| Crystal | Case | Theory | Remark | Result |
|---|---|---|---|---|
| clean W(110) surface | reaction [C2H3O2]* + HfCpCl3 → Cl* + [C2H3O2]Hf(C5H5)Cl2* (HfCpCl3 = trichloro(cyclopentadienyl)hafnium) at a full inhibitor layer of acetic acid (bound by AcOH → C2H3O2* + ½ H2; 7.4 per nm²), less one molecule per cell,, 10 Pa gas pressure, 1.48 nm² cell | transition-state theory on rev-vdW-DF2//r²SCAN+rVV10 | not checked against measurements; a product has no bond to the surface, and might desorb; an unconfirmed saddle; with estimated vibrations | lg(k_rev/s⁻¹), T = 250 °C -4.9 |
| bare Ru(0001) | reaction Ru(EtCp)2 → C14H17Ru* + H* (by C-H scission; Ru(EtCp)2 = bis(ethylcyclopentadienyl)ruthenium) at a full inhibitor layer of aniline (bound by aniline → C6H6N* + ½ H2; 1.9 per nm²), 1.57 nm² cell, gas at 10 Pa | transition-state theory on r²SCAN+rVV10 | not checked against measurements; with estimated vibrations | lg(k_rev/s⁻¹), T = 250 °C 5.8; log10 of the reactive sticking probability at 250 °C 0.0 |
| bare (100) face of TiN | reaction [C6H13S]* + Ru(tmm)(CO)3 → [C6H13S]Ru(tmm)(CO)2* + CO (Ru(tmm)(CO)3 = tricarbonyl(trimethylenemethane)ruthenium) at a full inhibitor layer of hexanethiol (bound by HexSH → C6H13S* + ½ H2; 5.6 per nm²), less one molecule per cell,, 10 Pa gas pressure, 1.78 nm² cell | transition-state theory on rev-vdW-DF2//r²SCAN+rVV10 | not checked against measurements; a higher saddle may lie on the way; an unconfirmed saddle; other bonds change too; with estimated vibrations | lg(k_rev/s⁻¹), T = 250 °C 6.4; log10 of the reactive sticking probability at 250 °C -33.5 |